According to PBE0-D3(BJ)/SMD//B3LYP-D4 with no outer waters, the aqueous conversion of [Co(C2HO4)(H2O)5]²⁺ (octahedral, singlet, ligand bound by 1 carboxyl O, protonated at carboxyl O) to [Co(C2HO4)(H2O)4]²⁺ (octahedral, quintet, ligand bound by 2 carboxyl O, protonated at carboxyl O) (balanced by liquid water; ligand, in any protonation state: oxalate) (remark: not checked against measurements) has a standard Gibbs free energy change at 25 °C of 6.1 kJ mol⁻¹.
According to r²SCAN with semicore states, an O atom (bonded to 3 In and 1 Ga at 1.88 to 2.34 Å) in amorphous indium gallium oxide with an atomic In:Ga ratio of 2:1 (quenched sample no. 4, free of defects) (remark: such values missed their lab check; a learned potential made the glass) has a nuclear quadrupole coupling constant C_Q of ¹⁷O of -2.56 MHz.
At the HISS level, selenium on a lattice site next to tellurium on a lattice site in Si (silicon) (N↑ − N↓ equivalent to 0 μB at q = +2 and 1 μB at q = +1) (remark: such values missed their lab check) shows a vertical photoluminescence energy for electron capture at charge +2 of 0.35 eV, a vertical defect-to-conduction-band transition energy, initial charge +1 of 0.42 eV, a vertical photoluminescence energy for hole capture at charge +1 of 1.00 eV and a vertical optical ionization energy, hole to the valence band, initial charge state +2 of 1.07 eV.
According to r²SCAN+rVV10, the reaction Ge-S + H2S → Ge-SH + H-S of one molecule with one Ge-S bond in amorphous GeS2 (at one 2.15 Å bond picked for a low transition state, with the attacked Ge bonded to 3 S, and the leaving S to 2 Ge at an angle of 105° to the bond, with the molecule beside it, before it reacts) (remark: a learned potential made the glass) has an interatomic distance from the attacked Ge center to the leaving-group S of 2.20 Å, a Ge(attacked)–S(molecule) distance of 2.43 Å, a distance between the S of the molecule and the transferred H of 1.35 Å and a leaving S–transferred H separation of 4.52 Å.
According to r²SCAN, a Zn atom (bonded to 3 O and 1 H; to 4 O without the defect; 1.68 Å from the defect) at an O vacancy holding one H (charge +1; as H on metal; the missing O was bonded to 1 Ga and 2 Zn; nearest metals Zn at 1.7 Å, Zn at 1.9 Å, Ga at 2.4 Å, Zn at 2.8 Å and Zn at 2.8 Å) in amorphous gallium zinc oxide with an atomic Ga:Zn ratio of 1:5 (remark: such values missed their lab check; a learned potential made the glass) has an electric quadrupole interaction constant C_Q(⁶⁷Zn) of 22.1 MHz and a quadrupolar asymmetry of 0.35.
At the DD-PBE0 on HSE06 geometries level, Al on Ti's site next to F on O's site in anatase TiO2 (I41/amd) (charge +1, spin 1/2, about C1 symmetry, nucleus: Al with 5 O at 1.84 to 1.94 Å and 1 F at 1.90 Å, part of the defect, 1.94 Å from the atom with the most spin) (remark: a lower, rearranged state exists; the isotropic part lacks core polarization) shows an isotropic hyperfine parameter a for ²⁷Al of -16.2 MHz and a ²⁷Al dipolar hyperfine coupling b (A∥ = a_iso + 2b) of 1.11 MHz.
According to HSE06 on r²SCAN geometries, an O atom (bonded to 1 In and 2 Ga; 2.72 Å from the defect) at interstitial H (charge -1; as H on metal; nearest metals In at 1.8 Å, Ga at 2.5 Å, Ga at 2.7 Å, Ga at 2.9 Å and Ga at 3.0 Å) in amorphous In-Ga oxide (In:Ga = 1:5) (remark: such values missed their lab check; a learned potential made the glass; usually not the lowest form at this charge; the sign means little, as η is near 1) has a nuclear quadrupole coupling constant C_Q of ¹⁷O of 5.23 MHz.
According to r²SCAN + spin-orbit coupling + a Boltzmann size-effect model, CaAu2 (Imma) (averaged over orientations, single crystal with fully diffuse surfaces) (remark: not checked against measurements; its bulk resistivity comes from a calculation that missed its lab check) has a resistivity of a 5 nm wide square wire at 295 K of 48.8 μΩ·cm, a resistivity of a 10 nm wide square wire at 295 K of 31.1 μΩ·cm, a resistivity of a 20 nm wide square wire at 295 K of 22.2 μΩ·cm and a resistivity of a 50 nm wide square wire at 295 K of 17.0 μΩ·cm.
According to RPBE//r²SCAN+rVV10, the reaction In* + F* + iPrOH(g) → In(OiPr)* + HF(g) at a top In atom (originally bonded to 3 O and 3 F) on F-covered bixbyite In2O3(111) with 3.4 F atoms per nm² (simulation cell with a 1.78 nm² cross-section parallel to the surface) (remark: not checked against measurements) has a ligand uptake energy (negative = exothermic) of 0.42 eV.
At the ωB97M-V//ωB97X-D3(BJ) level, the product complex of the gas-phase silylation NbH3Cp2 + SiH4 → NbH3(SiH3)Cp + CpH (singlet) (remark: not checked against measurements) shows a relative enthalpy at 298 K (vs. separated reactants) of 66.8 kJ mol⁻¹.
According to RPBE//r²SCAN+rVV10, the reaction La(C2H5)2* + Cl* → La vacancy + LaCl(C2H5)2(g) at a top La atom (originally bonded to 8 Cl) on (10-10) LaCl3 (simulation cell with a 1.96 nm² cross-section parallel to the surface) (remark: not checked against measurements) has a desorption energy of the etching product of 1.48 eV.
At the HSE06 ΔSCF level, a Si atom (bonded to 3 O at 1.63 to 1.73 Å; 1.4 Å from the defect's centre; 0.9 Å into the amorphous SiO2 from the SiO2/HfO2 interface nearest the channel's upper face) at an O vacancy (charge 0; 1.0 Å into the amorphous SiO2 from the SiO2/HfO2 interface nearest the channel's upper face) in a stack of HfO2 on SiO2/Si(110) (remark: atoms' shifts narrowly missed their lab check; one small model of the interface; the frozen core made Si's shifts 12% too large in test molecules; includes this model's interface dipole) shows a binding-energy shift of the Si 2p photoemission line from its mean position in the defect-free Si interior of 2.38 eV.
According to transition-state theory on r²SCAN+rVV10, the reaction Si-N + HBr → Si-Br + H-N of one molecule with one Si-N bond in amorphous SiOCN with 11 at.% H (Si40O40N18C10H14 model) (for a single 1.69 Å bond selected for its low transition-state energy, attacked Si coordinated by 2 O and 2 N, leaving N by 1 H and 2 Si at 117° and 135° to that bond) (remark: not checked against measurements; the glass is a bond-switching model; the highest of 2 saddles; the attacked bond doesn't fully break; no tunnelling or back reaction) has a lg A at 25 °C (prefactor A in s⁻¹, incl. ZPVE contribution) of 10.0, a log10 of the rate constant in s⁻¹ from the pre-reaction complex at 400 °C of 7.1, a log10 of the reaction rate per bond in s⁻¹ at 400 °C, in equilibrium with the gas at 1 bar of 3.3, a lg A at 400 °C (prefactor A in s⁻¹, incl. ZPVE contribution) of 11.0, a log10 of the rate constant in s⁻¹ from the pre-reaction complex at 900 °C of 9.0 and a log10 of the reaction rate per bond in s⁻¹ at 900 °C, in equilibrium with the gas at 1 bar of 4.0.
According to LC-ωPBE-D3(BJ)/SMD//B3LYP-D4 with no outer waters, the aqueous conversion of [Ge(HPO4)(H2PO4)(OH)3(H2O)]²⁻ (octahedral, singlet, ligand bound by 2 phosphoryl O, protonated at phosphoryl O ×3) to [Ge(HPO4)(H2PO4)(OH)3]²⁻ (trigonal bipyramidal, singlet, ligand bound by 2 phosphoryl O, protonated at phosphoryl O ×3) (balanced by liquid water; ligand, in any protonation state: phosphate) (remark: not checked against measurements) has a standard Gibbs free energy change at 25 °C of -13.5 kJ mol⁻¹.
At the HSE06 (partly with r²SCAN force constants) + T-matrix and Boltzmann transport level, a substitutional boron impurity at the oxygen site in ZnO (zinc oxide) (1×10²⁰ cm⁻³ defects in the +3 charge state, B displaced on relaxation into an interstitial–vacancy-like pair, without phonon–carrier scattering) (remark: the same calculation in r2SCAN missed its lab check on dopants that give free carriers; from a small supercell, whose images affect the defect strongly; the force constants are rough) shows an avg. phonon-defect scattering rate (ΔM only, f = 1.5 THz) of 0.0043 ns⁻¹, an avg. phonon-defect scattering rate (ΔM only, f = 2 THz) of 0.013 ns⁻¹, an avg. phonon-defect scattering rate (ΔM only, f = 3 THz) of 0.094 ns⁻¹ and an avg. phonon-defect scattering rate (ΔM only, f = 4 THz) of 0.10 ns⁻¹.
At the HSE06 level, an oxygen interstitial in cubic yttrium oxide (Ia-3) (N↑ − N↓ equivalent to 0 μB at q = +2 and 1 μB at q = +1) (remark: the carrier changes its orbital on the way; one vibration describes it poorly; the host also self-traps holes; such barriers missed their lab check, and real ones can be far lower) shows a classical hole trapping barrier from configuration-coordinate potential energy curves, defect charge +1 before capture of 1.64 eV.
According to HSE06 on r²SCAN+rVV10 geometries, tetragonal (P42/nmc) HfO2 with Lu on 6.25% of the cation sites and compensating vacancies on 1.56% of the O sites (clamped to the polar phase's (001) plane at -2% biaxial strain, in its own lowest orientation, one quasi-random Hf30Lu2O63 cell) (remark: not checked against measurements) has a ΔE_HOMO relative to the polar Pca2_1 film, aligned at the anions of -0.03 eV and an E_CBM − E_CBM(polar Pca21 film), aligned at the anions of 0.98 eV.
At the transition-state theory with Eckart tunneling on PBE0-D3(BJ)//ωB97X-D3(BJ) level, the gas-phase insertion WH2Cp2 + SiF2 → WH(SiHF2)Cp2 (remark: the same calculation in ωB97M-V missed its lab check on rates; may be far slower at low pressure) shows a log₁₀ of the rate coefficient in cm³ molecule⁻¹ s⁻¹ at 100 °C in the high-pressure limit of -25.2, a log₁₀ of the rate coefficient in cm³ molecule⁻¹ s⁻¹ at 200 °C in the high-pressure limit of -23.0, a log₁₀ of the rate coefficient in cm³ molecule⁻¹ s⁻¹ at 300 °C in the high-pressure limit of -21.6 and a log₁₀ of the rate coefficient in cm³ molecule⁻¹ s⁻¹ at 400 °C in the high-pressure limit of -20.5.
According to PBEsol, Mg diffusion along the Σ5 (001) twist grain boundary in fcc Cu (remark: the same calculation in r2SCAN missed its lab check) has an Em^[310] (Mg interstitial/interstitialcy) of 0.89 eV and an Em^[-130] (Mg interstitial/interstitialcy) of 0.89 eV.
According to r²SCAN+rVV10 on rescaled PBEsol geometries, the type A step (close-packed edge, {100}-type riser) between (111) terraces of Rh (rhodium) (Fm-3m) (single-layer height, without reconstruction) (remark: not checked against measurements; run without spin, though a magnetic state lies lower; not resolved from the numerical error) has an inverse-square step repulsion constant A (A/w² contribution to the step energy per length at separation w) of 128 meV Å.
According to HSE06 on r²SCAN geometries, an H atom (neighbours Zn at 1.64 Å (which has 3 O), Ga at 1.72 Å (4 O); nearest O at 2.50 and 2.55 Å) at an O vacancy holding one H (charge +1; as H on metal; the missing O was bonded to 1 In, 1 Ga and 1 Zn; nearest metals Ga at 1.8 Å, Zn at 1.9 Å, In at 2.3 Å, Ga at 3.2 Å and Ga at 3.5 Å) in amorphous indium gallium zinc oxide with an atomic ratio of In:Ga:Zn = 3:2:1 (remark: such values missed their lab check, which had only other elements; a learned potential made the glass) has a ²H quadrupole coupling constant C_Q of 0.087 MHz and a quadrupolar asymmetry of 0.12.
At the RPBE level, RuSi (ruthenium monosilicide) (Pm-3m) (pure shear stress on the (110) plane in the [1-10] direction) (remark: past the first instability in r2SCAN) shows a Cauchy shear stress at 12.2% shear strain of 18.0 GPa, a Cauchy shear stress at 14% shear strain of 18.7 GPa, a Cauchy shear stress at 15.1% shear strain of 18.7 GPa and a Cauchy shear stress at 17.5% shear strain of 18.2 GPa.
At the r²SCAN level, an In atom (bonded to 6 O; 3.57 Å from the defect) at interstitial H (charge -1; as H on metal; nearest metals Zn at 1.6 Å, Ga at 1.8 Å, In at 3.1 Å, In at 3.3 Å and In at 3.3 Å) in amorphous indium gallium zinc oxide with an atomic ratio of In:Ga:Zn = 3:1:1 (remark: not checked against measurements; a learned potential made the glass; usually not the lowest form at this charge; without the cell's charged background, about 0.2 eV higher per unit of positive charge; with the core hole its sign may differ) shows an initial-state contribution to the In 1s binding energy shift from the average over In atoms in the defect-free film of 0.18 eV and an initial-state chemical shift of the In 1s XPS binding energy from the same atom's defect-free value of 0.00 eV.
According to r²SCAN, a substitutional oxygen impurity at the phosphorus site next to a substitutional silicon impurity at the indium site in InP (indium phosphide) (q = 0) (remark: such values missed their lab check, which had only other elements; one k-point can split like atoms by about 0.3 eV) has an In 3d initial-state CLS (binding-energy scale, perfect-crystal reference) of one atom at a distance of 2.6 Å from the defect centre of 0.65 eV, an In 3d binding-energy shift from the defect-free crystal in the initial-state approximation (average of 2 atoms 2.9 Å from the defect center) of 0.18 eV, an initial-state P 2p core-level binding energy shift relative to the pristine crystal, averaged over 2 atoms at 3.1 Å from the defect center (lower value of 2 inequivalent site types at that distance) of 0.25 eV, an initial-state ΔEB(P 2p) w.r.t. perfect crystal (one atom at r = 3.1 Å from defect center, higher-valued of 2 site types at this r) of 0.38 eV, a P 2p binding-energy shift from the defect-free crystal in the initial-state approximation (average of 4 atoms 4.1 Å from the defect center) of 0.05 eV and an In 3d binding-energy shift from the defect-free crystal in the initial-state approximation (average of 2 atoms 4.2 Å from the defect center) of 0.07 eV.
According to LAK on r²SCAN geometries, an In atom (bonded to 5 O; to 6 O without the defect; 2.78 Å from the defect) at an O vacancy holding two H (charge 0; as two H on metals; the missing O was bonded to 2 In and 2 Zn; nearest metals In at 2.0 Å, Zn at 2.1 Å, Zn at 2.2 Å, In at 2.9 Å and Ga at 3.1 Å) in amorphous indium gallium zinc oxide with an atomic ratio of In:Ga:Zn = 1:1:4 (remark: such values missed their lab check, which had only other elements; a learned potential made the glass) has a C_Q(¹¹⁵In) of 274 MHz.
At the rev-vdW-DF2 level, an ordered monolayer of the alcohol C18H38O (R-OH → RO* + ½ H2, R = octadecyl) on unfunctionalized TiN(100) (3.74 molecules/nm², 1 per cell) (remark: this kind of calculation missed its lab check) shows a height of the monolayer's topmost atom above that of the uncoated surface, excluding hydrogen atoms of 16.9 Å.
At the HSE06 level, a substitutional lanthanum impurity at the hafnium site next to a substitutional tungsten impurity at the hafnium site in baddeleyite-type hafnium oxide (charge 0, spin 1/2, about C1 symmetry, nucleus: La with 7 O at 2.25 to 2.44 Å, part of the defect, 3.36 Å from the atom with the most spin) (remark: hardly checked against measurements for such a metal; the isotropic part lacks core polarization) shows a ¹³⁹La isotropic hyperfine coupling constant of 14.1 MHz and a lanthanum-139 axial hyperfine parameter b (with A∥ = a + 2b) of 1.36 MHz.
At the r²SCAN level, an O atom (bonded to 2 In and 1 Ga; to 2 In, 1 Ga and 1 Zn without the defect; 3.70 Å from the defect) at an O vacancy (charge +2; the missing O was bonded to 1 In and 2 Ga; nearest metals Ga at 2.0 Å, In at 2.1 Å, In at 2.8 Å, Ga at 3.0 Å and Ga at 3.1 Å) in amorphous InGaZnO4 quenched at 270 K/ps (remark: not checked against measurements; a learned potential made the glass; without the cell's charged background, about 0.2 eV higher per unit of positive charge; with the core hole its sign may differ) shows an initial-state contribution to the O 1s binding energy shift from the average over O atoms in the defect-free film of 0.12 eV and an initial-state chemical shift of the O 1s XPS binding energy from the same atom's defect-free value of 0.31 eV.
At the r²SCAN+rVV10 level, the reaction Sr(HCOO)2* → Sr vacancy + Sr(HCOO)2(g) at a top Sr atom (originally bonded to 7 F) on (111) SrF2 (simulation cell with a 1.29 nm² cross-section parallel to the surface) (remark: not checked against measurements) shows a desorption energy of the etching product of 5.66 eV.
At the PBEsol (partly with r²SCAN force constants) + T-matrix and Boltzmann transport level, Bi on As's site in zinc-blende InAs (F-43m) (neutral, 1e20 defects/cm³) (remark: the same calculation in r2SCAN missed its lab check; the host's gap nearly or wholly closes in this functional) shows a phonon thermal conductivity at 300 K with mean free paths limited to 20 nm by boundary scattering of 2.62 W/mK, a phonon thermal conductivity at 300 K with mean free paths limited to 100 nm by boundary scattering of 4.82 W/mK and a phonon thermal conductivity at 300 K with mean free paths limited to 1000 nm by boundary scattering of 8.14 W/mK.
According to r²SCAN, InSb (space group F-43m) doped with 4.5×10²⁰ cm⁻³ Sn occupying 3.12% of the In sublattice (without spin-orbit coupling, r2SCAN+rVV10 cell size and shape kept as before doping, periodically spaced neutral dopants) (remark: the same calculation in HSE06 missed its lab check; the Fermi level is uncertain; the sampled k-points may miss some valleys) has a Fermi level with the valence band maximum set to zero of 1.006 eV and a shift of the absorption edge to higher energy of 0.974 eV.
At the ωB97M-V/SMD//B3LYP-D4 level, TS2 (Si(OH)3-OSi(OH)3 + HF, Si–O cleavage, SiO2 cluster model, aq.) (no further explicit waters, etchant at 1 mol/L, associative path; at this point: Si-O breaks and H transfer) shows a Wiberg bond index (WBI) for the Si-O bond to the departing group of 0.12, an IAO partial charge of the central Si of 2.00 e and a charge of the departing O atom in the intrinsic atomic orbital basis of -1.11 e.